First-principles data

Formula & Space group & Case & Theory & Remark & Result \\
\hline
Mg2CdO3 & P-3m1 & - & hybrid DFT (HSE06) & - & net magnetic moment μ 0.00 μB/atom \\
BiAl(BO3)2 & R-3 & - & HSEsol & - & net magnetic moment μ 0.00 μB/atom \\
Sr2La2O5 & Cmce & (010) surface, on: cation & DFT (r2SCAN) & with the H2O split & E_ads (H2O, metal/metalloid ion site) -1.91 eV \\
La5AgS8 & I-4, tetragonal & (100) face & DFT (r2SCAN) & - & surface energy γ 0.81 J/m^2 \\